r2SCAN+rVV10 run on perovskite barium stannate finished: splitting between the lowest and next conduction bands at the conduction band minimum = 3.85 eV, minimum splitting between the top two valence bands near the VBM = 0.00 eV, smallest principal effective mass of holes = 1.92 m₀, highest hole effective mass in any crystal direction = 1.92 m₀, magnitude of the exchange splitting of the valence band edge = 0.00 eV, splitting between the top two valence bands at the VBM = 0.00 eV
the study of doping limits (r2SCAN, against HSE06's band edges) run on Pb₃(SeO₃)₂I₂ [C2/c] finished: n-type doping limit below the CBM = 1.47 eV
HSE06+D3 run on CuBe₂GaTe₄ [I-42m] finished: formation energy from the elements = -0.38 eV/atom
an estimate of Ce³⁺'s light (r2SCAN+U ΔSCF and a learned potential's force constants) run on BaGdCl₅ [C2/c] finished: estimated Stokes shift of the Ce³⁺ emission = 0.13 eV, estimated spectral width of each of the two luminescence bands of trivalent cerium at room temperature = 140 meV
r2SCAN+rVV10 run on Ba₂Ca₃Mg₂ [I4/mmm] finished: Young modulus = 24 GPa
r2SCAN+U run on nickel niobate (NiNb₂O₆) [P-1] finished: crystal density = 5.06 g/cm^3, energy relative to competing phases = 79 meV atom⁻¹
r²SCAN run on Hg₇Zn₈SnS₁₆(2-15) surface [P1] finished: γ_surf = 0.27 J m-2
the study of adsorption in HSE06 (starting from r2SCAN's structures) run on SmHf₂N₃(110) surface [I4/mmm] finished: hydrogen adsorption energy calculated with the HSE06 hybrid functional = -0.60 eV, nitrogen adsorption energy calculated with the HSE06 hybrid functional = -0.23 eV, ΔΔE_ads(H − N) from HSE06 hybrid DFT = -0.37 eV
r2SCAN+rVV10 run on gallium(III) telluride (Ga₂Te₃) [Imm2] finished: net spin moment = 0.00 μB per atom
r2SCAN+U run on Fe₇(BP₄O₁₆)(PO₄)₄ [P1] finished: formation energy from the elements = -2.21 eV/atom
LDA run on NaLaPb₂(211) surface [P4/mmm] finished: E_vac − EF = 3.31 eV
HSE06 run on Ni₁₆Ti₇SiO₃₂ [P-43m] (remark: the magnetic order is undecided) finished: net spin moment = 0.00 μB per atom